Computed values

Formula & Symmetry & System & Functional & Remark & Result \\
\hline
bixbyite indium oxide & Ia-3, #206 & Hg atom occupying an In lattice site, charge -1, on the In site with 6 O at 2.13 to 2.23 Å & r2SCAN meta-GGA & such values missed their lab check & O 1s ΔBE (initial state, defective minus perfect crystal, 2-atom average at 2.2 Å from the defect center) -0.46 eV; initial-state O 1s core-level binding energy shift relative to the pristine crystal, averaged over 2 atoms at 2.4 Å from the defect center (lower value of 2 inequivalent site types at that distance) -0.60 eV; average initial-state O 1s core-level shift (CLS, binding-energy scale) from pristine bulk for 2 atoms in the shell 2.4 Å from the defect center, higher in value of the shell's 2 environments -0.51 eV \\
alpha-quartz SiO2 & P3221 & C on Si's site next to Hf on Si's site, charge 0 & r2SCAN meta-GGA & such values missed their lab check & O 1s initial-state CLS (binding-energy scale, perfect-crystal reference) of one atom at a distance of 0.7 Å from the defect centre 0.12 eV; O 1s initial-state CLS (binding-energy scale, perfect-crystal reference) of one atom at a distance of 2.0 Å from the defect centre 0.44 eV; O 1s initial-state CLS (binding-energy scale, perfect-crystal reference) of one atom at a distance of 2.5 Å from the defect centre 0.44 eV; O 1s binding energy shift from the defect-free crystal in the initial-state approximation, for one atom 2.6 Å from the defect centre (lower value of 2 site types at this distance) -0.28 eV; initial-state O 1s core-level shift (CLS, binding-energy scale) from pristine bulk for one atom in the shell 2.6 Å from the defect center, higher in value of the shell's 2 site classes 0.44 eV; O 1s initial-state CLS (binding-energy scale, perfect-crystal reference) of one atom at a distance of 2.9 Å from the defect centre -0.33 eV \\
monoclinic hafnium oxide & P21/c, #14 & La–vacancy complex (La(Hf)–Va(O)), charge +1, on the O site with 3 Hf at 2.04 to 2.14 Å & r2SCAN meta-GGA & such values missed their lab check & O 1s binding energy shift from the defect-free crystal in the initial-state approximation, for one atom 3.0 Å from the defect centre (highest value of 3 site types at this distance) 0.84 eV; initial-state O 1s core-level shift (CLS, binding-energy scale) from the perfect lattice for one atom in the shell 3.2 Å from the defect center, ranked 3rd of the shell's 3 site classes by decreasing value -0.12 eV; initial-state O 1s core-level binding energy shift relative to the pristine crystal for an atom 3.2 Å from the defect center (2nd highest value among 3 inequivalent site types at that distance) -0.05 eV; O 1s binding energy shift from the defect-free crystal in the initial-state approximation, for one atom 3.2 Å from the defect centre (highest value of 3 site types at this distance) 0.28 eV; O 1s initial-state CLS (binding-energy scale, perfect-crystal reference) of one atom at a distance of 3.9 Å from the defect centre 0.28 eV; O 1s initial-state CLS (binding-energy scale, perfect-crystal reference) of one atom at a distance of 4.5 Å from the defect centre 0.49 eV \\
anatase titanium dioxide & - & Al–F complex (Al(Ti)–F(O)), charge 0 & r2SCAN meta-GGA & such values missed their lab check & O 1s initial-state CLS (binding-energy scale, perfect-crystal reference) of one atom at a distance of 3.6 Å from the defect centre 0.00 eV; O 1s initial-state CLS (binding-energy scale, perfect-crystal reference) of one atom at a distance of 4.4 Å from the defect centre 0.22 eV; O 1s initial-state CLS (binding-energy scale, perfect-crystal reference) of one atom at a distance of 4.8 Å from the defect centre 0.27 eV \\
rock-salt magnesium oxide & - & B atom occupying a Mg lattice site, charge +1 & r2SCAN meta-GGA & such values missed their lab check & O 1s ΔBE (initial state, defective minus perfect crystal, 3-atom average at 1.4 Å from the defect center) 2.20 eV; O 1s initial-state CLS (binding-energy scale, perfect-crystal reference) of one atom at a distance of 2.7 Å from the defect centre 0.57 eV; O 1s ΔBE (initial state, defective minus perfect crystal, 3-atom average at 2.9 Å from the defect center) -0.43 eV \\
rutile germanium dioxide & - & Ta atom occupying a Ge lattice site, charge +1 & r2SCAN meta-GGA & such values missed their lab check & initial-state O 1s core-level binding energy shift relative to the pristine crystal, averaged over 4 atoms at 2.0 Å from the defect center (lower value of 2 inequivalent site types at that distance) 0.57 eV; average initial-state O 1s core-level shift (CLS, binding-energy scale) from pristine bulk for 2 atoms in the shell 2.0 Å from the defect center, higher in value of the shell's 2 environments 0.63 eV; Ge 2p ΔBE (initial state, defective minus perfect crystal, 2-atom average at 2.9 Å from the defect center) 0.43 eV; O 1s ΔBE (initial state, defective minus perfect crystal, 4-atom average at 3.3 Å from the defect center) 0.33 eV; O 1s ΔBE (initial state, defective minus perfect crystal, 3-atom average at 3.4 Å from the defect center) 0.30 eV \\
ordered Hf0.5Zr0.5O2 & Pc, #7 & Si–O complex (Si(Hf)–O(i)), polar orthorhombic phase, Hf and Zr in alternate (001) planes, charge +2, on the O site with 2 Hf at 2.13 to 2.25 Å and 2 Zr at 2.13 to 2.26 Å & r2SCAN meta-GGA & such values missed their lab check & O 1s initial-state CLS (binding-energy scale, perfect-crystal reference) of one atom at a distance of 0.8 Å from the defect centre 3.29 eV; O 1s initial-state CLS (binding-energy scale, perfect-crystal reference) of one atom at a distance of 1.8 Å from the defect centre 2.51 eV; O 1s binding energy shift from the defect-free crystal in the initial-state approximation, for one atom 2.3 Å from the defect centre (lower value of 2 site types at this distance) -0.15 eV; initial-state O 1s core-level shift (CLS, binding-energy scale) from pristine bulk for one atom in the shell 2.3 Å from the defect center, higher in value of the shell's 2 site classes 2.85 eV; O 1s initial-state CLS (binding-energy scale, perfect-crystal reference) of one atom at a distance of 2.7 Å from the defect centre 0.91 eV; O 1s initial-state CLS (binding-energy scale, perfect-crystal reference) of one atom at a distance of 2.9 Å from the defect centre 0.29 eV \\
alpha-Al2O3 & R-3c & Si on Al's site, charge +1 & r2SCAN meta-GGA & such values missed their lab check & O 1s ΔBE (initial state, defective minus perfect crystal, 3-atom average at 1.8 Å from the defect center) 0.95 eV; O 1s ΔBE (initial state, defective minus perfect crystal, 3-atom average at 1.9 Å from the defect center) 0.94 eV; O 1s ΔBE (initial state, defective minus perfect crystal, 3-atom average at 3.2 Å from the defect center) 0.40 eV \\
InGaZnO4 (IGZO) & P2/m, #10 & F–N complex (F(O)–N(O)), Ga and Zn ordered in rows, charge 0, on the O site with 2 Ga at 1.88 to 2.15 Å and 2 Zn at 1.97 Å and the O site with 2 Ga at 1.89 to 1.90 Å and 2 Zn at 1.99 to 2.34 Å & r2SCAN meta-GGA & such values missed their lab check & O 1s initial-state CLS (binding-energy scale, perfect-crystal reference) of one atom at a distance of 2.5 Å from the defect centre 0.33 eV; O 1s initial-state CLS (binding-energy scale, perfect-crystal reference) of one atom at a distance of 2.7 Å from the defect centre 0.26 eV; O 1s initial-state CLS (binding-energy scale, perfect-crystal reference) of one atom at a distance of 2.8 Å from the defect centre -0.51 eV; O 1s initial-state CLS (binding-energy scale, perfect-crystal reference) of one atom at a distance of 3.0 Å from the defect centre -0.38 eV; O 1s initial-state CLS (binding-energy scale, perfect-crystal reference) of one atom at a distance of 3.2 Å from the defect centre 0.01 eV; O 1s initial-state CLS (binding-energy scale, perfect-crystal reference) of one atom at a distance of 3.8 Å from the defect centre 0.06 eV \\
sinoite (disilicon dinitride oxide) & - & B atom occupying a Si lattice site, charge -1 & r2SCAN meta-GGA & such values missed their lab check & O 1s initial-state CLS (binding-energy scale, perfect-crystal reference) of one atom at a distance of 1.5 Å from the defect centre -1.42 eV; N 1s ΔBE (initial state, defective minus perfect crystal, 3-atom average at 1.6 Å from the defect center) -1.19 eV; N 1s initial-state CLS (binding-energy scale, perfect-crystal reference) of one atom at a distance of 3.2 Å from the defect centre -0.79 eV; N 1s initial-state CLS (binding-energy scale, perfect-crystal reference) of one atom at a distance of 3.3 Å from the defect centre -0.78 eV; O 1s initial-state CLS (binding-energy scale, perfect-crystal reference) of one atom at a distance of 3.4 Å from the defect centre -0.70 eV; N 1s initial-state CLS (binding-energy scale, perfect-crystal reference) of one atom at a distance of 3.4 Å from the defect centre -0.75 eV \\
beta-gallium oxide & C2/m, #12 & N atom occupying an O lattice site, charge +1, on the O site with 3 Ga at 1.84 to 1.94 Å & r2SCAN meta-GGA & such values missed their lab check & O 1s initial-state CLS (binding-energy scale, perfect-crystal reference) of one atom at a distance of 1.6 Å from the defect centre 3.11 eV; O 1s ΔBE (initial state, defective minus perfect crystal, 2-atom average at 2.7 Å from the defect center) 0.30 eV; O 1s ΔBE (initial state, defective minus perfect crystal, 2-atom average at 2.8 Å from the defect center) 0.33 eV; initial-state O 1s core-level binding energy shift relative to the pristine crystal, averaged over 2 atoms at 3.1 Å from the defect center (lower value of 2 inequivalent site types at that distance) 0.24 eV; average initial-state O 1s core-level shift (CLS, binding-energy scale) from pristine bulk for 2 atoms in the shell 3.1 Å from the defect center, higher in value of the shell's 2 environments 0.35 eV; O 1s ΔBE (initial state, defective minus perfect crystal, 2-atom average at 4.5 Å from the defect center) 0.54 eV \\
monoclinic zirconia & - & Sb atom occupying a Zr lattice site, charge +1 & r2SCAN meta-GGA & such values missed their lab check & initial-state O 1s core-level shift (CLS, binding-energy scale) from the perfect lattice for one atom in the shell 2.0 Å from the defect center, ranked 3rd of the shell's 3 site classes by decreasing value 0.56 eV; initial-state O 1s core-level binding-energy shift relative to the perfect crystal, averaged over 3 atoms 2.0 Å from the defect center (2nd highest value among 3 site types at that distance) 0.66 eV; O 1s binding energy shift from the defect-free crystal in the initial-state approximation, for one atom 2.0 Å from the defect centre (highest value of 3 site types at this distance) 0.77 eV; O 1s initial-state CLS (binding-energy scale, perfect-crystal reference) of one atom at a distance of 2.1 Å from the defect centre 0.57 eV; O 1s initial-state CLS (binding-energy scale, perfect-crystal reference) of one atom at a distance of 2.6 Å from the defect centre -0.25 eV; O 1s binding energy shift from the defect-free crystal in the initial-state approximation, for one atom 3.6 Å from the defect centre (lower value of 2 site types at this distance) 0.14 eV \\